Calculated properties

InAuEu [Pnma] was studied in r2SCAN, where its shortest Au–In distance equals 2.83 Å and its shortest Eu–Au distance equals 3.17 Å.